First-principles data

Task: estimate the r2SCAN meta-GGA result for LuNiCd5 in Cmcm.
Answer: crystal density 9.42 g/cc, ΔE vs. competing phases 13 meV atom⁻¹, cohesive energy (E_coh) 2.22 eV atom⁻¹ and total DOS at the Fermi energy 0.34 per eV per atom

Task: estimate the r2SCAN+rVV10 result for LiSm₃SiS₇ in P6₃.
Answer: εs 15.3

Task: estimate the DFT (PBEsol) result for La₂GeSe in P4/mmm.
Answer: bulk resistivity at room temperature 30.2 μΩ cm

Q: What does r2SCAN+rVV10 give for CsLaCdTe₃ in Cmcm?
A: The me* is 0.71 m_0.

Task: estimate the isotropic Eliashberg theory in PBEsol result for Ti₃Cd₂ in I4/mmm.
Answer: isotropic Migdal–Eliashberg critical temperature 0.1 K

Task: estimate the r2SCAN meta-GGA result for GaAlO3 in R3m.
Answer: formation energy -2.65 eV atom⁻¹

Task: estimate the r2SCAN+rVV10 result for NaBeP in P6₃/mmc (remark: without LO-TO splitting).
Answer: highest-frequency Γ mode without LO–TO splitting 657 1/cm

Q: What does r2SCAN meta-GGA give for RhCuZn2 in I4/mmm?
A: The formation energy is -0.32 eV atom⁻¹.

Task: estimate the r2SCAN+rVV10 result for KInI2Br2 in Cc.
Answer: atomic volume 41.0 Å³ per atom

Q: What does r2SCAN+rVV10 give for TaWO5(ClO2) in P-1?
A: The frequency of the lowest-lying optical mode is 46 1/cm, the highest Γ-point phonon frequency including LO–TO splitting is 996 1/cm, the total bandwidth of hyperbolic dispersion is 752 1/cm and the frequency of the softest polar mode is 64 1/cm.

Q: What does HSE06 hybrid DFT give for TlGe3TeI5 in P3m1?
A: The computed VBM–CBM gap is 1.28 eV.

Q: What does r2SCAN, of the electrons alone, at long wavelengths give for SrRe₂O₈ in P4/nnc?
A: The refractive index is 1.570 and the optical birefringence is 0.018.

Q: What does isotropic Eliashberg theory in PBEsol give for SrPtSb in P-6m2?
A: The isotropic Migdal–Eliashberg critical temperature is 0.9 K.

Q: What does r2SCAN meta-GGA give for MgNiSn in F-43m?
A: The computed VBM–CBM gap is 0.00 eV.

Q: What does r2SCAN meta-GGA give for C15 LaAl₂?
A: The magnetic moment per atom is 0.00 Bohr magnetons per atom.

Q: What does r2SCAN meta-GGA give for Ca4Ru7Sb6 in Im-3m?
A: The atomic volume is 19.4 Å³ per atom.

Task: estimate the r2SCAN meta-GGA result for Ca₂ZnP₂ in Ibam.
Answer: magnetic moment per atom 0.00 Bohr magnetons per atom

Q: What does r2SCAN meta-GGA give for PaRhP in P6₃/mmc?
A: The formation energy is -1.25 eV atom⁻¹.

Task: estimate the r2SCAN+D4 result for ordered LiBr₀.₅Cl₀.₅ in R-3m.
Answer: crystal density 2.92 g/cc and ΔE vs. competing phases 11 meV atom⁻¹

Task: estimate the r2SCAN, quasi-harmonic to first order result for YZn4Al4P8 in P-3m1.
Answer: mean linear thermal expansion coefficient at 300 K from r2SCAN 6.7 10⁻⁶/K, average linear thermal expansion coefficient from 300 to 1000 K calculated with r2SCAN 7.7 10⁻⁶/K, average Grüneisen parameter at 300 K (r2SCAN) 0.92, thermal pressure coefficient αK_T at 300 K calculated with r²SCAN 1.66 MPa/K, coefficient of thermal expansion αa in the a direction at 300 K calculated with r2SCAN 5.0 10⁻⁶/K and axial thermal expansivity along b at T = 300 K from r²SCAN 5.0 10⁻⁶/K

Q: What does vdW-DF-cx give for Na₃O(N₃) in R-3m?
A: The crystal density is 2.07 g/cc and the ΔE vs. competing phases is 44 meV atom⁻¹.

Task: estimate the r2SCAN meta-GGA result for ReCuAl2 in Fm-3m.
Answer: crystal density 9.34 g/cc, cohesive energy (E_coh) 4.77 eV atom⁻¹ and total DOS at the Fermi energy 0.385 per eV per atom

Q: What does r2SCAN meta-GGA give for NiAs-type TiAs in P63/mmc?
A: The atomic volume is 17.6 Å³ per atom.

Q: What does r2SCAN+rVV10, from the Fermi surface give for Nb₅B₈Cl₂ in P-3m1?
A: The average plasma frequency is 5.15 eV.